compound	space group	system	method	remark	result
gahnite (zinc aluminate)	-	-	DD-PBE0	-	calculated lowest direct bandgap 7.131 eV
YTlGeI₆	P312, No. 149	-	r2SCAN+SOC	-	volume 44 Å³ per atom
Cd2Zn3Se3Te2	R3m	+1% biaxial strain in the (11-20) plane	Stillinger-Weber (force field)	without LO-TO splitting	ω_max(Γ) 309 cm⁻¹
scheelite strontium tungsten oxide	-	+0.75% [110] uniaxial strain	MACE-MPA-0 (machine-learned potential)	-	volume 15 Å³ per atom
CdSbO2Cl	P21/m	-	PBEsol+D3(BJ)	-	calculated band-gap energy 2.4 eV
LaScCu₂	P4/mmm, No. 123	keeping the LaScZn₂ lattice	PBEsol	-	ρλ figure of merit for basal-plane transport 9.587 10⁻¹⁶ Ω m²; out-of-plane (c-axis) ρλ product 14.36 10⁻¹⁶ Ω m²
NbV₂MoB₄	Amm2, No. 38	-	PET-MAD-S 1.6 (machine-learned potential)	without LO-TO splitting	ω_max(Γ) 708 cm⁻¹
In3Al2P2As3	R3m	-	HSE06	-	calculated lowest direct bandgap 1.400 eV; directionally averaged hole effective mass (harmonic mean) 0.194 m_e
ordered In₀.₂Al₀.₈P	I-4m2, No. 119	-	HSE06	-	calculated lowest direct bandgap 2.259 eV; directionally averaged hole effective mass (harmonic mean) 0.353 m_e; GH 47.20 GPa; E_VRH 119.8 GPa; elastic tensor component C11 158.7 GPa; elastic tensor component C12 36.03 GPa
InB₄N₃As₂	R3m, No. 160	-	HSE12	-	volume 11 Å³ per atom
Mg2HgZn2O5	R3m	at 12 GPa	HSEsol	-	calculated band-gap energy 1.1 eV
HfZr4S3Se7	P3m1	-	rVV10	-	elastic tensor component C33 43.48 GPa; elastic tensor component C44 10.68 GPa; Poisson's ratio from the Hill-averaged bulk and shear moduli 0.240
MoAl	Cmmm, No. 65	-	r2SCAN	-	average DOS within approximately ±0.2 eV of the Fermi level 0.528 states/eV per atom; ⟨vF⟩ 7.030 10⁵ m/s; GH 89.17 GPa; E_VRH 231.5 GPa; Poisson's ratio from the Hill-averaged bulk and shear moduli 0.298; polycrystalline longitudinal sound velocity 6.775 km s⁻¹
LaTiNi₂Ge₂	P-3m1, No. 164	-	LDA	-	average DOS within approximately ±0.2 eV of the Fermi level 0.632 states/eV per atom
ScNiAs	F-43m, No. 216	-	SCAN	-	formation enthalpy -1.1 eV per atom
BaCdAgGe₂	I-4m2, No. 119	-	PBEsol	-	elastic tensor component C33 94.22 GPa; elastic tensor component C44 46.34 GPa; isotropically averaged Drude plasma energy 4.388 eV; in-plane Drude plasma frequency 4.377 eV; intraband plasma frequency ωp (E ∥ c) 4.409 eV; orientation-averaged ρλ product 20.20 10⁻¹⁶ Ω m²
Au2Cu3	I4/mmm	-	PBEsol	-	lowest zone-center optical phonon frequency (negative if imaginary) 83.47 cm⁻¹
W₂GaC	R3m, No. 160	(0001) biaxial strain, ε∥ = +2.4%, ε⊥ = 0	PBEsol	-	average DOS within approximately ±0.2 eV of the Fermi level 0.623 states/eV per atom; ⟨vF⟩ 4.861 10⁵ m/s; strain energy per atom 19.46 meV per atom; mean in-plane normal stress in the tension-positive convention 9.390 GPa
NbCu₃	I4/mmm, No. 139	-	PET-OMat-S (machine-learned potential)	-	volume 14 Å³ per atom
SrCu₄P₂	R-3m, No. 166	-	rVV10	-	formation enthalpy -0.4 eV per atom
VNi₂Si₂	I4/mmm, No. 139	-	MACE-MPA-0 (machine-learned potential)	without LO-TO splitting	ω_max(Γ) 522 cm⁻¹
ordered Ba₀.₅Ca₀.₅As	P-6m2, No. 187	-2% [1-100] uniaxial strain	r2SCAN	-	volume 31 Å³ per atom
Hf₅S	C2/m, No. 12	-	r2SCAN	-	mean S-site bond distance (CN = 12) 3.067 Å
Sc3PtIn2	P4/mmm	-	BLYP	doubtful	average DOS within approximately ±0.2 eV of the Fermi level 0.756 states/eV per atom